DFT results

## alpha-Al2O3 in R-3c, F on O's site, charge +1, atom: O with 4 Al at 1.87 to 1.96 Å, 2.6 Å from the defect
DFT-r2SCAN results
Bader charge of O (ground state): -1.67 e
change in the Bader charge of O (from the perfect crystal): 0.00 e

## the first intermediate in the aqueous cleavage of the Si-O bond of SiF3-OSi(OH)3 (a cluster model of SiO2) by water, 3 further explicit waters, in pure water, associative path; at this point: adduct
B3LYP-D4/C-PCM results
Si-O distance (bond to the leaving group): 1.627 Å

## the gas-phase protolysis SiH2Cl2 + CH3OH → SiHCl2OCH3 + H2
ωB97X-D3(BJ) results
reaction entropy at 298 K and 1 bar: -40.2 J/(mol K)
zero-point contribution to the reaction enthalpy: -16.8 kJ/mol

## vacuum-separated Hf<sub>0.5</sub>Zr<sub>0.5</sub>O<sub>2</sub> (100) slab containing 6 cation planes and constructed from the non-centrosymmetric orthorhombic structure (space group Pca2_1), polar axis c, Hf and Zr in alternate planes, 1×2 cell, bare, doped with 2 N for O and 1 O vacancy per 51 Å² cell, dopants in the second cation layer at the face with the lower vacuum level before doping
LDA on r²SCAN+rVV10 geometries results
remark: the same calculation in r2SCAN+rVV10 missed its lab check; the doped film is only metastable with the dopants in the middle
segregation energy from the film's middle (negative if favorable): -0.218 eV per N

## BaSnO<sub>3</sub> with the perovskite structure, (001)-oriented film under -1% biaxial strain, space group P4/mmm, pseudocubic axes with a ≤ b, single domain, 0 K, constant strain
r²SCAN+rVV10 with PBEsol's Born charges and ε∞ results
remark: not checked against measurements; functionals give different space groups
permittivity between fields of ±1 MV/cm (normal to the film): 19.3
polarization induced by 1 MV/cm (normal to the film): 1.62 μC/cm²
energy density stored at 1 MV/cm (normal to the film): 0.81 J/cm³

## the reaction AlBr2Cl* → AlBr2* + Cl* on Al-terminated γ-TiAl(110)
harmonic transition-state theory on rev-vdW-DF2 results
remark: this method missed its lab check on barriers
log10 of the forward rate constant in s⁻¹ (200 °C): 10.9
log10 of the forward rate constant in s⁻¹ (300 °C): 11.3
log10 of the forward rate constant in s⁻¹ (400 °C): 11.5
log10 of the backward rate constant in s⁻¹ (300 °C, per site at unit coverages): 11.8
log10 of the reaction probability per collision from the gas (300 °C): 0.0

## the gas-phase insertion Ta(CH3)3Cl2 + SiH2 → Ta(SiH2CH3)(CH3)2Cl2
CCSD(T)//ωB97X-D3(BJ) results
remark: the same calculation in ωB97M-V missed its lab check on transition metals' reaction enthalpies
reaction enthalpy at 298 K: -224.1 kJ/mol

## amorphous oxide with a metal composition of In:Ga:Zn = 1:4:1, O atom (bonded to 1 In and 2 Ga; 3.71 Å from the defect) at interstitial H (charge -1; as H on metal; nearest metals Ga at 1.6 Å, Zn at 2.5 Å, Ga at 2.7 Å, In at 2.9 Å and In at 3.3 Å)
DFT-r2SCAN results
remark: not checked against measurements; a learned potential made the glass; usually not the lowest form at this charge; without the cell's charged background, about 0.2 eV higher per unit of positive charge; with the core hole its sign may differ
initial-state O 1s binding-energy shift (relative to its element's mean in the defect-free film): 0.32 eV
initial-state O 1s binding-energy shift (relative to the same atom without the defect): 0.07 eV

## splitting of surface-bound O<sub>3</sub> into surface-bound O<sub>2</sub> and one O adatom on Ru(0001) with C6H5C2H5 preadsorbed at an areal density of 1.3 nm⁻², 1.59 nm² cell, PhEt: ethylbenzene
harmonic transition-state theory on r²SCAN+rVV10//rev-vdW-DF2 results
remark: the same calculation in rev-vdW-DF2 missed its lab check on clean surfaces' barriers; an adsorbed state may be short-lived; no saddle, as the path falls straight to the products; may be too fast, as any rise to the separated fragments isn't counted; a reactant or product has no intact minimum
log10 of the backward rate constant in s⁻¹ (300 °C, per site at unit coverages): -15.2

## gas-phase dissociative electron attachment e⁻ + SiH3Et → SiH3 + C2H5⁻
CCSD(T)//ωB97X-D3(BJ) results
remark: not checked against measurements
thermochemical threshold energy at 0 K: 3.79 eV

## monoclinic hafnium oxide, Ru atom occupying a Hf lattice site, total magnetic moment 2 μB for q = +2 and 3 μB for q = +1
HISS results
remark: a lower electronic state was found; the host also self-traps holes; such values missed their lab check
vertical photoionization energy (hole release from charge +2): 2.20 eV

## aqueous complexation reaction [In(H<sub>2</sub>O)<sub>6</sub>]3+ + CH<sub>4</sub>N<sub>2</sub>O = [In(CH<sub>4</sub>N<sub>2</sub>O)(H<sub>2</sub>O)<sub>5</sub>]3+ + H<sub>2</sub>O, ligand, in any protonation state: urea
PBE0-D3(BJ)/SMD//B3LYP-D4 with no outer waters results
remark: the same calculation in ωB97M-V/SMD missed its lab check; the method's mean absolute error on like measurements is 8.8 log units
log10 of the binding constant at 25 °C: 2.2